## Cu2SeTe (P-6m2)
PBE results
D$_{calc}$: 7.258 g/cm^3
mean NN distance: 2.641 Å
lattice constant a: 4.052 Å
unit cell dimension c: 5.370 Å
mean bond length between the Cu site and its 7 nearest neighbours: 2.681 Å

## ScCu$_{2}$ (I4/mmm, tetragonal), under an applied pressure of 5 GPa
RPBE results
min. optical phonon freq. at Γ (imag. as negative): 170.1 cm^-1

## AgCuBr$_{2}$ (R3m, rhombohedral)
PET-OMAD-S (machine-learned potential) results
volume per atom: 25 Å^3/atom

## TiNbSi$_{4}$ (Amm2, orthorhombic)
PBE results
remark: doubtful: it includes the strain energy of another functional's geometry
E$_{f}$: -0.5 eV atom⁻¹